Simulation summary

[HSE06] cubic diamond (carbon), copper in an interstitial position (Cu_i), in the q = +1 charge state (remark: from a small supercell, whose images affect the defect strongly): diagonal element of the isotropic on-site force-constant matrix of Cu = 34.9 eV/Å²
[HSE06] zinc-blende aluminum phosphide in F-43m, copper in an interstitial position (Cu_i), in the q = +1 charge state: diagonal element of the isotropic on-site force-constant matrix of Cu = 3.4 eV/Å²
[HSE06] diamond cubic Si in Fd-3m, interstitial Cu, charge +1: diagonal element of the isotropic on-site force-constant matrix of Cu = 2.8 eV/Å²
[PBEsol] alpha-alumina in R-3c, copper in an interstitial position (Cu_i), in the q = +1 charge state (remark: rough, as an atom is too loosely held to be harmonic): smallest eigenvalue of the on-site force-constant matrix of Cu = 4.2 eV/Å², intermediate principal value of the onsite force-constant tensor Φii of the copper atom = 4.2 eV/Å², on-site IFC of Cu (stiffest axis) = 17.8 eV/Å²
[r2SCAN] BN in F-43m, Cu on B's site, charge -2: diagonal element of the isotropic on-site force-constant matrix of Cu = 23.9 eV/Å²
[HSE06] zinc-blende Ge0.5Si0.5 in F-43m, copper substituting for germanium (Cu_Ge), ordered host, defect in charge state -1 (remark: rough, as its electronic state depends on the k-points; the force constants are rough): smallest eigenvalue of the on-site force-constant matrix of Cu = 6.0 eV/Å², intermediate principal value of the onsite force-constant tensor Φii of the copper atom = 9.9 eV/Å², on-site IFC of Cu (stiffest axis) = 10.1 eV/Å²